compound  space group  system  method  remark  result
m-zirconium dioxide  -  S$_{O}$, on the O site with 3 Zr neighbours at a mean 2.09 Å, net spin 0 μB at charge +6 and 1 μB at charge +5, in a metastable form at charge +5  HISS  it has rearranged away from the named sites; one charge is never the lowest (negative U); an unsure charge correction; the host also self-traps holes; such values missed their lab check  emission linewidth at 0 K for hole capture by the +5 charge state 0.57 eV
antipolar orthorhombic (Pbca) HfO2 with W on 6.25% of the cation sites and compensating vacancies on 3.12% of the cation sites  -  stress-free, one quasi-random Hf29W2O64 cell  HSE06 on r²SCAN+rVV10 geometries  not checked against measurements  ΔE relative to the polar Pca2_1 phase -5.3 meV per formula unit
PtAl  P2$_1$3, no. 198  off-center Cl on the Pt site  PBEsol + defect scattering theory  not checked against measurements; only the initial slope, as a whole at.% may add far less; may not be converged with the cell's size  dρ_0/dc (c → 0) 261 μΩ cm per at.%
AlH$_2$Cl adsorbate on Ir(111)  -  -  optB88-vdW//rev-vdW-DF2  the same calculation in rev-vdW-DF2 missed its lab check on binding energies; a bond is so stretched that an adsorbate may be little more than its pieces  harmonic Gibbs free energy of adsorption at 10 Pa and 200 °C -2.67 eV; harmonic Gibbs free energy of adsorption at 10 Pa and 300 °C -2.42 eV; harmonic Gibbs free energy of adsorption at 10 Pa and 400 °C -2.17 eV
AlMe2(OiPr) adsorbed on bare Ta(110)  -  coverage 0.81 per nm², intact  r²SCAN+rVV10  at best metastable, as a reacted form is lower in r2SCAN+rVV10  slab deformation energy 0.44 eV; E(adsorbate in adsorbed geometry) − E(relaxed free adsorbate) 1.58 eV; interaction energy (E$_{int}$) of the distorted fragments, adsorbate and surface -5.00 eV; nonlocal dispersion contribution to the adsorption energy -0.63 eV
Cu(111) (clean surface)  -  tetrakis(dimethylamido)titanium adsorbed, 0.88 nm² cell  r²SCAN+rVV10  crowded by its periodic images  molecular ΔE$_{ads}$ (negative for binding) -1.53 eV
Cl interstitial in amorphous In-Ga-O (In:Ga = 1:2)  -  at a site where it rests at charge -1 as a chloride ion, with Cl bonded to Ga at 2.50 Å, In at 2.85 Å, In at 2.87 Å, Fermi level at the conduction band minimum, against ½Cl2  DD-PBE0  a learned potential made the glass; not checked against measurements; one site in one model  defect formation energy E^f[X^q] for q = -1 -0.67 eV
reaction Ir(EtCp)* + H* → Ir* + EtCpH* on Al/Ir-terminated IrAl(110)  -  EtCpH: 1-ethylcyclopentadiene  r²SCAN+rVV10//rev-vdW-DF2  this method puts whole depositions too far uphill  reaction energy for separately adsorbed reactants and products 1.12 eV